Calculated properties

Within HSE06 ΔSCF on r2SCAN geometries, an In atom (neighbours O at 2.05, 2.12, 2.16, 2.18 and 2.23 Å; nearest metal Ga at 2.99 Å) in amorphous In-Ga-O with In:Ga = 3:1 (melt-quench model no. 1, without defects) (remark: not checked against measurements; a learned potential made the glass) is found to have a core-level In 3d binding-energy shift (relative to its element's mean in the defect-free film) of 0.16 eV.
An In atom (neighbours O at 2.07, 2.07, 2.07, 2.16 and 2.19 Å; nearest metal In at 3.15 Å) in amorphous In2O3 (melt-quench model no. 2, without defects) was studied in HSE06 ΔSCF on r2SCAN geometries (remark: not checked against measurements; a learned potential made the glass), where its core-level In 3d binding-energy shift (relative to its element's mean in the defect-free film) equals -0.30 eV.
An In atom (with a share of the trapped electrons; neighbours O at 2.15, 2.22, 2.32 and 2.33 Å; nearest metal In at 2.92 Å; 2.92 Å from the defect) at interstitial H (charge -1; as a hydroxyl; nearest metals In at 2.5 Å, In at 2.7 Å, Zn at 2.7 Å, In at 2.7 Å and In at 2.9 Å) in InGaZnO4 in a low-density amorphous state at 5.53 g/cm³ was studied in LAK ΔSCF on r2SCAN geometries (remark: not checked against measurements; a learned potential made the glass; metals trap two of the electrons, and in HSE06 such forms are almost never as stable as charge +1; includes a lasting rearrangement of the glass; without the cell's charged background, about 0.2 eV higher per unit of positive charge), where its core-level In 3d binding-energy shift (relative to its element's mean in the defect-free film) equals -0.19 eV.
An In atom (neighbours O at 2.18, 2.28, 2.34, 2.39, 2.40 and 2.46 Å; H at 1.90 Å; nearest metal Ga at 3.04 Å; 1.9 Å from the defect) at interstitial H (charge -1; as H on metal; nearest metals In at 1.9 Å, In at 2.0 Å, Zn at 3.1 Å, Zn at 3.2 Å and In at 3.3 Å) in a-In–Ga–Zn–O with cation ratio In:Ga:Zn = 2:1:2 was studied in LAK ΔSCF on r2SCAN geometries (remark: not checked against measurements; a learned potential made the glass; the structure isn't a minimum in HSE06; usually not the lowest form at this charge; without the cell's charged background, about 0.2 eV higher per unit of positive charge), where its core-level In 3d binding-energy shift (relative to its element's mean in the defect-free film) equals 0.19 eV.
An In atom (neighbours O at 2.05, 2.13, 2.13, 2.17 and 2.19 Å; nearest metal Zn at 2.91 Å) in a-In–Ga–Zn–O with cation ratio In:Ga:Zn = 1:3:6 (melt-quench model no. 1, without defects) was studied in r2SCAN ΔSCF (remark: not checked against measurements; a learned potential made the glass), where its core-level In 3d binding-energy shift (relative to its element's mean in the defect-free film) equals -0.09 eV.
Within LAK ΔSCF on r2SCAN geometries, an In atom (neighbours O at 2.04, 2.08, 2.12, 2.13 and 2.20 Å; nearest metal Zn at 2.86 Å) in amorphous In-Zn-O with In:Zn = 1:5 (melt-quench model no. 2, without defects) (remark: not checked against measurements; a learned potential made the glass) is found to have a core-level In 3d binding-energy shift (relative to its element's mean in the defect-free film) of -0.57 eV.
An In atom (with a share of the trapped electrons; neighbours O at 2.06, 2.15 and 2.16 Å; nearest metal In at 2.87 Å; 1.28 Å from the defect) at an O vacancy holding one H (charge -1; as H on metal; the missing O was bonded to 2 In and 2 Zn; nearest metals In at 1.3 Å, In at 1.7 Å, In at 2.8 Å, Zn at 3.8 Å and Ga at 3.8 Å) in a-In–Ga–Zn–O with cation ratio In:Ga:Zn = 3:1:2 was studied in LAK ΔSCF on r2SCAN geometries (remark: not checked against measurements; a learned potential made the glass; metals trap two of the electrons, and in HSE06 such forms are almost never as stable as charge +1; without the cell's charged background, about 0.2 eV higher per unit of positive charge), where its core-level In 3d binding-energy shift (relative to its element's mean in the defect-free film) equals -0.55 eV.
Within HSE06 ΔSCF on r2SCAN geometries, an In atom (with a share of the trapped electrons; neighbours O at 2.19, 2.19, 2.20 and 2.37 Å; nearest metal In at 2.85 Å; 2.05 Å from the defect) at an O vacancy (charge 0; the missing O was bonded to 4 In; nearest metals In at 1.9 Å, In at 2.0 Å, In at 2.6 Å, In at 2.6 Å and In at 3.6 Å) in a-In–Ga–Zn–O with cation ratio In:Ga:Zn = 3:1:1 (remark: not checked against measurements; a learned potential made the glass) is found to have a core-level In 3d binding-energy shift (relative to its element's mean in the defect-free film) of -0.08 eV.
An In atom (with a share of the trapped electrons; neighbours O at 2.12, 2.15, 2.20 and 2.33 Å; nearest metal In at 2.95 Å; 5.94 Å from the defect) at interstitial H (charge -1; as a hydroxyl; nearest metals Zn at 2.2 Å, Zn at 2.4 Å, In at 2.6 Å, In at 2.6 Å and In at 2.7 Å) in amorphous In-Zn-O with In:Zn = 1:1 was studied in r2SCAN ΔSCF (remark: not checked against measurements; a learned potential made the glass; metals trap two of the electrons, and in HSE06 such forms are almost never as stable as charge +1; includes a lasting rearrangement of the glass; without the cell's charged background, about 0.2 eV higher per unit of positive charge), where its core-level In 3d binding-energy shift (relative to its element's mean in the defect-free film) equals -0.03 eV.
An In atom (with a share of the trapped electrons; neighbours O at 2.15, 2.23, 2.24, 2.27 and 2.31 Å; nearest metal In at 2.79 Å; 1.99 Å from the defect) at an O vacancy (charge 0; the missing O was bonded to 3 In and 1 Ga; nearest metals In at 1.7 Å, In at 2.0 Å, Ga at 2.2 Å, In at 2.7 Å and Ga at 3.3 Å) in amorphous In-Ga oxide (In:Ga = 2:1) was studied in HSE06 ΔSCF on r2SCAN geometries (remark: not checked against measurements; a learned potential made the glass; includes a lasting rearrangement of the glass), where its core-level In 3d binding-energy shift (relative to its element's mean in the defect-free film) equals 0.00 eV.
An In atom (neighbours O at 2.02, 2.05, 2.09 and 2.13 Å; nearest metal In at 3.22 Å; 2.42 Å from the defect) at an O vacancy (charge +2; the missing O was bonded to 3 In; nearest metals In at 2.2 Å, In at 2.4 Å, In at 2.6 Å, In at 3.2 Å and Zn at 3.3 Å) in amorphous In-Zn oxide (In:Zn = 2:1) was studied in LAK ΔSCF on r2SCAN geometries (remark: not checked against measurements; a learned potential made the glass; without the cell's charged background, about 0.2 eV higher per unit of positive charge), where its core-level In 3d binding-energy shift (relative to its element's mean in the defect-free film) equals 0.39 eV.
Within PBEsol ΔSCF on HSE06 geometries, an In atom (bonded to 6 O at 2.13 to 2.30 Å; 1.2 Å into the amorphous InGa3Zn2O8 from the interface) in a stack of amorphous Al2O3 on amorphous InGa3Zn2O8 (remark: atoms' shifts narrowly missed their lab check; one small model of the interface) is found to have a core-level In 3d binding-energy shift (relative to the mean line inside the amorphous InGa3Zn2O8) of -0.13 eV, an initial-state part of the In 3d shift (relative to the mean line inside the amorphous InGa3Zn2O8) of -0.24 eV and a final-state (screening) part of the In 3d shift (relative to the mean line inside the amorphous InGa3Zn2O8) of 0.11 eV.
An In atom (neighbours O at 2.05, 2.12, 2.17, 2.17 and 2.20 Å; nearest metal Zn at 2.96 Å; 2.46 Å from the defect) at an O vacancy (charge +2; the missing O was bonded to 3 In; nearest metals In at 2.3 Å, In at 2.5 Å, In at 3.0 Å, In at 3.2 Å and In at 3.3 Å) in a-In–Ga–Zn–O with cation ratio In:Ga:Zn = 5:1:6 was studied in HSE06 ΔSCF on r2SCAN geometries (remark: not checked against measurements; a learned potential made the glass; includes a lasting rearrangement of the glass; without the cell's charged background, about 0.2 eV higher per unit of positive charge), where its core-level In 3d binding-energy shift (relative to its element's mean in the defect-free film) equals 0.34 eV.
Within r2SCAN ΔSCF, an In atom (with a share of the trapped electrons; neighbours O at 2.21, 2.21, 2.22, 2.22 and 2.27 Å; nearest metal In at 2.84 Å; 2.5 Å from the defect) at an O vacancy holding one H (charge -1; as H on metal; the missing O was bonded to 3 In and 1 Zn; nearest metals In at 1.9 Å, Zn at 2.3 Å, In at 2.3 Å, In at 2.5 Å and In at 3.7 Å) in a-In–Ga–Zn–O with cation ratio In:Ga:Zn = 5:1:3 (remark: not checked against measurements; a learned potential made the glass; it may ionize in a larger cell; metals trap two of the electrons, and in HSE06 such forms are almost never as stable as charge +1; without the cell's charged background, about 0.2 eV higher per unit of positive charge) is found to have a core-level In 3d binding-energy shift (relative to its element's mean in the defect-free film) of -0.46 eV.
Within r2SCAN ΔSCF, an In atom (with a share of the trapped electrons; neighbours O at 2.11, 2.12, 2.17 and 2.20 Å; nearest metal Zn at 2.60 Å; 2.17 Å from the defect) at an O vacancy holding one H (charge -1; as H on metal; the missing O was bonded to 1 In, 1 Ga and 2 Zn; nearest metals Zn at 1.6 Å, In at 2.0 Å, In at 2.2 Å, Zn at 2.3 Å and Ga at 3.0 Å) in amorphous In-Ga-Zn oxide (In:Ga:Zn = 4:2:3) (remark: not checked against measurements; a learned potential made the glass; it may ionize in a larger cell; metals trap two of the electrons, and in HSE06 such forms are almost never as stable as charge +1; without the cell's charged background, about 0.2 eV higher per unit of positive charge) is found to have a core-level In 3d binding-energy shift (relative to its element's mean in the defect-free film) of -0.07 eV.
An In atom (with a share of the trapped electrons; neighbours O at 2.19, 2.20, 2.23 and 2.25 Å; nearest metal In at 2.89 Å; 4.91 Å from the defect) at interstitial H (charge -1; as a hydroxyl; nearest metals Ga at 2.4 Å, Ga at 2.7 Å, In at 2.7 Å, Ga at 2.8 Å and Ga at 3.1 Å) in a-In–Ga–Zn–O with cation ratio In:Ga:Zn = 2:1:1 was studied in HSE06 ΔSCF on r2SCAN geometries (remark: not checked against measurements; a learned potential made the glass; the structure isn't a minimum in HSE06; it may ionize in a larger cell; metals trap two of the electrons, and in HSE06 such forms are almost never as stable as charge +1; without the cell's charged background, about 0.2 eV higher per unit of positive charge), where its core-level In 3d binding-energy shift (relative to its element's mean in the defect-free film) equals -0.52 eV.
An In atom (neighbours O at 2.04, 2.05, 2.09, 2.13 and 2.21 Å; nearest metal Ga at 2.99 Å; 3.76 Å from the defect) at an O vacancy (charge +2; the missing O was bonded to 4 In; nearest metals In at 2.2 Å, In at 2.2 Å, In at 2.7 Å, In at 3.4 Å and In at 3.7 Å) in a-In–Ga–Zn–O with cation ratio In:Ga:Zn = 4:1:1 was studied in LAK ΔSCF on r2SCAN geometries (remark: not checked against measurements; a learned potential made the glass; includes a lasting rearrangement of the glass; without the cell's charged background, about 0.2 eV higher per unit of positive charge), where its core-level In 3d binding-energy shift (relative to its element's mean in the defect-free film) equals -0.68 eV.
An In atom (with a share of the trapped electrons; neighbours O at 2.12, 2.18, 2.31 and 2.33 Å; nearest metal In at 3.03 Å; 3.92 Å from the defect) at interstitial H (charge -1; as a hydroxyl; nearest metals In at 2.6 Å, In at 2.6 Å, In at 2.8 Å, In at 2.9 Å and In at 3.0 Å) in a-In–Ga–Zn–O with cation ratio In:Ga:Zn = 10:1:1 was studied in r2SCAN ΔSCF (remark: not checked against measurements; a learned potential made the glass; it may ionize in a larger cell; metals trap two of the electrons, and in HSE06 such forms are almost never as stable as charge +1; includes a lasting rearrangement of the glass; without the cell's charged background, about 0.2 eV higher per unit of positive charge), where its core-level In 3d binding-energy shift (relative to its element's mean in the defect-free film) equals -0.27 eV.
An In atom (bonded to 5 O at 2.00 to 2.47 Å; 0.1 Å into the amorphous InGaZnO4 from the interface) in a stack of model 2 of an amorphous SiO2 film on amorphous InGaZnO4 was studied in r2SCAN ΔSCF on HSE06 geometries (remark: atoms' shifts narrowly missed their lab check; one small model of the interface), where its core-level In 3d binding-energy shift (relative to the mean line inside the amorphous InGaZnO4) equals 0.42 eV.
An In atom (with a share of the trapped electrons; neighbours O at 2.11, 2.13 and 2.18 Å; nearest metal In at 2.87 Å; 6.32 Å from the defect) at interstitial H (charge -1; as a hydroxyl; nearest metals Ga at 2.6 Å, In at 2.6 Å, Ga at 2.6 Å, In at 2.7 Å and Ga at 3.1 Å) in a-In–Ga–Zn–O with cation ratio In:Ga:Zn = 2:2:1 was studied in HSE06 ΔSCF on r2SCAN geometries (remark: not checked against measurements; a learned potential made the glass; it may ionize in a larger cell; metals trap two of the electrons, and in HSE06 such forms are almost never as stable as charge +1; without the cell's charged background, about 0.2 eV higher per unit of positive charge), where its core-level In 3d binding-energy shift (relative to its element's mean in the defect-free film) equals -0.73 eV.
Within r2SCAN ΔSCF, an In atom (with a share of the trapped electrons; neighbours O at 2.05, 2.10, 2.17 and 2.28 Å; nearest metal In at 2.76 Å; 2.39 Å from the defect) at an O vacancy holding one H (charge -1; as H on metal; the missing O was bonded to 1 In and 2 Zn; nearest metals Zn at 1.9 Å, Zn at 2.2 Å, In at 2.4 Å, In at 2.8 Å and Zn at 3.1 Å) in a-In–Ga–Zn–O with cation ratio In:Ga:Zn = 2:1:3 (remark: not checked against measurements; a learned potential made the glass; it may ionize in a larger cell; metals trap two of the electrons, and in HSE06 such forms are almost never as stable as charge +1; without the cell's charged background, about 0.2 eV higher per unit of positive charge) is found to have a core-level In 3d binding-energy shift (relative to its element's mean in the defect-free film) of -0.33 eV.
An In atom (bonded to 6 O at 2.11 to 2.33 Å; 4.5 Å into the amorphous InGaZnO4 from the interface) in a stack of amorphous HfO2 on amorphous InGaZnO4 was studied in HSE06 ΔSCF (remark: atoms' shifts narrowly missed their lab check; one small model of the interface), where its core-level In 3d binding-energy shift (relative to the mean line inside the amorphous InGaZnO4) equals -0.13 eV.
An In atom (neighbours O at 2.12, 2.15, 2.20, 2.21 and 2.30 Å; nearest metal In at 3.16 Å; 3.34 Å from the defect) at an O vacancy (charge +2; the missing O was bonded to 3 In; nearest metals In at 2.0 Å, In at 2.3 Å, In at 2.7 Å, In at 3.2 Å and In at 3.3 Å) in amorphous In-Zn-O with In:Zn = 5:1 was studied in LAK ΔSCF on r2SCAN geometries (remark: not checked against measurements; a learned potential made the glass; without the cell's charged background, about 0.2 eV higher per unit of positive charge), where its core-level In 3d binding-energy shift (relative to its element's mean in the defect-free film) equals 0.54 eV.
An In atom (with a share of the trapped electrons; neighbours O at 2.10, 2.25, 2.27 and 2.29 Å; nearest metal Ga at 2.88 Å; 1.88 Å from the defect) at an O vacancy (charge 0; the missing O was bonded to 2 In and 2 Ga; nearest metals In at 1.9 Å, Ga at 2.2 Å, In at 2.3 Å, Ga at 2.4 Å and In at 2.9 Å) in amorphous In-Ga-Zn oxide (In:Ga:Zn = 3:2:1) was studied in LAK ΔSCF on r2SCAN geometries (remark: not checked against measurements; a learned potential made the glass), where its core-level In 3d binding-energy shift (relative to its element's mean in the defect-free film) equals -0.71 eV.
Within LAK ΔSCF on r2SCAN geometries, an In atom (with a share of the trapped electrons; neighbours O at 2.09, 2.15, 2.32 and 2.36 Å; nearest metal Ga at 2.67 Å; 1.62 Å from the defect) at an O vacancy (charge 0; the missing O was bonded to 1 In, 2 Ga and 1 Zn; nearest metals Ga at 1.6 Å, In at 1.6 Å, Zn at 1.9 Å, Ga at 3.2 Å and Ga at 3.2 Å) in a-In–Ga–Zn–O with cation ratio In:Ga:Zn = 1:2:1 (remark: not checked against measurements; a learned potential made the glass; includes a lasting rearrangement of the glass) is found to have a core-level In 3d binding-energy shift (relative to its element's mean in the defect-free film) of -0.26 eV.
Within HSE06 ΔSCF on r2SCAN geometries, an In atom (with a share of the trapped electrons; neighbours O at 2.05, 2.06 and 2.08 Å; nearest metal In at 2.66 Å; 2.49 Å from the defect) at interstitial H (charge -1; as a hydroxyl; nearest metals Zn at 2.2 Å, Zn at 2.3 Å, In at 2.5 Å, Zn at 2.7 Å and Zn at 2.9 Å) in amorphous In-Ga-Zn oxide (In:Ga:Zn = 1:1:4) (remark: not checked against measurements; a learned potential made the glass; metals trap two of the electrons, and in HSE06 such forms are almost never as stable as charge +1; includes a lasting rearrangement of the glass; without the cell's charged background, about 0.2 eV higher per unit of positive charge) is found to have a core-level In 3d binding-energy shift (relative to its element's mean in the defect-free film) of -0.45 eV.
Substitutional tellurium neighboring substitutional indium in diamond cubic elemental silicon in Fd-3m (charge +1, atom: In with 3 Si at 2.49 Å and 1 Te at 2.85 Å, part of the defect) was studied in r2SCAN ΔSCF (remark: such values missed their lab check, which had only other elements; one k-point can split like atoms by about 0.3 eV), where its core-level In 3d binding-energy shift (relative to In on Si's site at charge -1) equals 1.16 eV, its initial-state part of the In 3d shift (relative to In on Si's site at charge -1) equals 1.07 eV and its final-state (screening) part of the In 3d shift (relative to In on Si's site at charge -1) equals 0.09 eV.
Within r2SCAN ΔSCF, an In atom (with a share of the trapped electrons; neighbours O at 2.16, 2.19 and 2.20 Å; nearest metal Zn at 2.75 Å; 3.31 Å from the defect) at interstitial H (charge -1; as a hydroxyl; nearest metals Zn at 2.4 Å, Zn at 2.5 Å, Zn at 2.6 Å, In at 2.8 Å and Zn at 3.1 Å) in a-In–Ga–Zn–O with cation ratio In:Ga:Zn = 1:1:2 (remark: not checked against measurements; a learned potential made the glass; it may ionize in a larger cell; metals trap two of the electrons, and in HSE06 such forms are almost never as stable as charge +1; without the cell's charged background, about 0.2 eV higher per unit of positive charge) is found to have a core-level In 3d binding-energy shift (relative to its element's mean in the defect-free film) of -1.05 eV.
An In atom (with a share of the trapped electrons; neighbours O at 2.18, 2.20, 2.26 and 2.36 Å; nearest metal Zn at 2.68 Å; 3.21 Å from the defect) at interstitial H (charge -1; as a hydroxyl; nearest metals Zn at 2.5 Å, Zn at 2.5 Å, Zn at 2.7 Å, In at 2.9 Å and Zn at 3.1 Å) in amorphous In-Zn-O with In:Zn = 1:2 was studied in LAK ΔSCF on r2SCAN geometries (remark: not checked against measurements; a learned potential made the glass; it may ionize in a larger cell; metals trap two of the electrons, and in HSE06 such forms are almost never as stable as charge +1; includes a lasting rearrangement of the glass; without the cell's charged background, about 0.2 eV higher per unit of positive charge), where its core-level In 3d binding-energy shift (relative to its element's mean in the defect-free film) equals -0.26 eV.
An In atom (bonded to 5 O at 2.00 to 2.43 Å; 2.1 Å from the defect's centre; 1.1 Å into the amorphous InGaZnO4 from the interface) at an O vacancy (charge +2; 0.4 Å into the amorphous Al2O3 from the interface) in a stack of amorphous InGaZnO4 capped with amorphous Al2O3 was studied in r2SCAN ΔSCF on HSE06 geometries (remark: atoms' shifts narrowly missed their lab check; one small model of the interface; includes a wider rearrangement of the stack; atoms move off their sites), where its core-level In 3d binding-energy shift (relative to the same atom without the defect) equals -0.02 eV.